Formula; Symmetry; System; Method; Remark; Result
Ir3S8 (iridium sulfide); R-3; Se_S (4-fold site), 1 in 24; DFT-PBEsol; -; near-Fermi-level density of states (DOS, window half-width ≈ 0.4 eV) 0.293 states/eV per atom
Pd5Se4 (palladium selenide); P21/c; -; DFT (LDA); -; near-Fermi-level density of states (DOS, window half-width ≈ 0.4 eV) 0.430 states/eV per atom
ZrTa4C3; P63/mmc; Sn substituting for Ta (6-fold site), 4.17% Sn; rMS-RPBEl; -; near-Fermi-level density of states (DOS, window half-width ≈ 0.4 eV) 0.487 states/eV per atom
Sc3PTe; P-1; neutral O_i, 30-atom cell; hybrid DFT (HSE06); -; near-Fermi-level density of states (DOS, window half-width ≈ 0.4 eV) 0.537 states/eV per atom
Sn3TeSeS2; P-1; -; DFT (LDA); -; near-Fermi-level density of states (DOS, window half-width ≈ 0.4 eV) 0.364 states/eV per atom
NbSi7C8; P-4m2; -; DFT (r2SCAN); -; near-Fermi-level density of states (DOS, window half-width ≈ 0.4 eV) 0.263 states/eV per atom
Hf6IrSb2 (hafnium iridium antimonide); P31m; -; optB88-vdW; -; near-Fermi-level density of states (DOS, window half-width ≈ 0.4 eV) 0.661 states/eV per atom
Ca2Co3O8 (calcium cobalt oxide); C2/m; F_O (site 1 of 3), 1 in 16; hybrid DFT (HSE06); -; "near-Fermi-level density of states (DOS, window half-width ≈ 0.4 eV) 0.018 states/eV per atom; net spin magnetisation per cell 5 μB; largest on-site spin moment 0.931 μB"
TaIrAl; P-62m; Mn substituting for Ir (next to 6 Al, 2 Ir and 3 Ta), 1 in 9; hybrid DFT (HSE06); -; near-Fermi-level density of states (DOS, window half-width ≈ 0.4 eV) 0.251 states/eV per atom
W2As3; C2/m; Li substituting for W (6-fold site), 1 in 12; DFT-PBEsol; -; near-Fermi-level density of states (DOS, window half-width ≈ 0.4 eV) 0.385 states/eV per atom
Ca2Ni3P4 (calcium nickel phosphide); P-4m2; neutral V_P (3-fold site), 36-atom cell; DFT (r2SCAN); -; near-Fermi-level density of states (DOS, window half-width ≈ 0.4 eV) 0.495 states/eV per atom
Y2TiPd9; P4/mmm; -; DFT-PBEsol; -; near-Fermi-level density of states (DOS, window half-width ≈ 0.4 eV) 0.526 states/eV per atom
bcc chromium metal; -; Y_Cr, 1 in 32; hybrid DFT (HSE06); -; near-Fermi-level density of states (DOS, window half-width ≈ 0.4 eV) 0.436 states/eV per atom
ZrCo4Cu intermetallic; F-43m; -; DFT-PBEsol; -; "near-Fermi-level density of states (DOS, window half-width ≈ 0.4 eV) 1.225 states/eV per atom; spin polarisation in the vicinity of the Fermi level -55.67 %; largest on-site spin moment 1.146 μB"
Sr3CuSn3 intermetallic; P-1; -; DFT-PBEsol; -; near-Fermi-level density of states (DOS, window half-width ≈ 0.4 eV) 0.373 states/eV per atom
CaZrFe4Si4 (calcium zirconium iron silicide); P4/mmm; Zn_Si (5-fold site), 1 in 16; DFT (r2SCAN); doubtful: it relaxed to a cell whose proportions differ from the given one's by over 8%; "near-Fermi-level density of states (DOS, window half-width ≈ 0.4 eV) 0.484 states/eV per atom; spin polarisation in the vicinity of the Fermi level -2.61 %; net spin magnetisation per cell 38.78 μB; largest on-site spin moment 2.609 μB"
TiPtCu4; F-43m; Hf substituting for Ti, 1 in 4; rev-vdW-DF2; -; near-Fermi-level density of states (DOS, window half-width ≈ 0.4 eV) 0.480 states/eV per atom
Nb2WReSe8; Pmm2; Sb substituting for Se (site 3 of 4), 1 in 16; DFT-PBEsol; -; "near-Fermi-level density of states (DOS, window half-width ≈ 0.4 eV) 0.459 states/eV per atom; net spin magnetisation per cell 0.000 μB; largest on-site spin moment 0.000 μB"
Ta5In intermetallic; C2/m; -; DFT-PBEsol; -; near-Fermi-level density of states (DOS, window half-width ≈ 0.4 eV) 0.855 states/eV per atom
NiAl3 (nickel trialuminide); Pnma; Fe_Al (3-fold site), 1 in 24; DFT (r2SCAN); -; "near-Fermi-level density of states (DOS, window half-width ≈ 0.4 eV) 0.316 states/eV per atom; spin polarisation in the vicinity of the Fermi level -6.88 %; net spin magnetisation per cell 2.649 μB; largest on-site spin moment 2.701 μB"
La5CuBi3 intermetallic; P63/mcm; Hf_La (8-fold site), 1 in 20; optB88-vdW; -; near-Fermi-level density of states (DOS, window half-width ≈ 0.4 eV) 0.954 states/eV per atom
UAsS; P4/nmm; neutral V_S, 24-atom cell; DFT (LDA); -; "near-Fermi-level density of states (DOS, window half-width ≈ 0.4 eV) 1.873 states/eV per atom; spin polarisation in the vicinity of the Fermi level 58.77 %; net spin magnetisation per cell 17.08 μB; largest on-site spin moment 1.828 μB"
Mn4BeSn7; Imm2; far pair; HSE03; -; "near-Fermi-level density of states (DOS, window half-width ≈ 0.4 eV) 0.448 states/eV per atom; spin polarisation in the vicinity of the Fermi level -27.69 %; largest on-site spin moment 3.687 μB"
V (vanadium metal); Pm-3n; neutral Vac_V (12-fold site), 32-atom cell; DFT (r2SCAN); -; near-Fermi-level density of states (DOS, window half-width ≈ 0.4 eV) 1.326 states/eV per atom
Nb7Pt intermetallic; R-3m; -; hybrid DFT (HSE06); -; near-Fermi-level density of states (DOS, window half-width ≈ 0.4 eV) 0.606 states/eV per atom
Ta2PdSe6 (tantalum palladium selenide); C2/m; -; DFT (LDA); -; near-Fermi-level density of states (DOS, window half-width ≈ 0.4 eV) 0.190 states/eV per atom
Pb3Sn2HgTe6 (lead tin mercury telluride); Pm; Al_Pb (site 2 of 3), 1 in 6; DFT (r2SCAN); -; near-Fermi-level density of states (DOS, window half-width ≈ 0.4 eV) 0.223 states/eV per atom
Ti3Pt intermetallic; Pm-3n; Ir_Pt, 1 in 8; rVV10; -; near-Fermi-level density of states (DOS, window half-width ≈ 0.4 eV) 1.277 states/eV per atom
YNi4Sb2; P42/mnm; neutral Y vacancy, 28-atom cell; hybrid DFT (HSE06); -; near-Fermi-level density of states (DOS, window half-width ≈ 0.4 eV) 0.538 states/eV per atom
AlB2-type magnesium diboride; P6/mmm; Ga_B, 1 in 48; optB86b-vdW; -; near-Fermi-level density of states (DOS, window half-width ≈ 0.4 eV) 0.227 states/eV per atom
Co9AgCu2 intermetallic; C2/m; -; r2SCAN+rVV10; -; "near-Fermi-level density of states (DOS, window half-width ≈ 0.4 eV) 0.788 states/eV per atom; spin polarisation in the vicinity of the Fermi level -66.40 %; largest on-site spin moment 2.014 μB"
LiFePb2O6; R3; -; SCAN; doubtful: the run may have ended in a false, metastable or unconverged electronic or spin state; "near-Fermi-level density of states (DOS, window half-width ≈ 0.4 eV) 0.204 states/eV per atom; spin polarisation in the vicinity of the Fermi level -70.50 %; largest on-site spin moment 1.232 μB"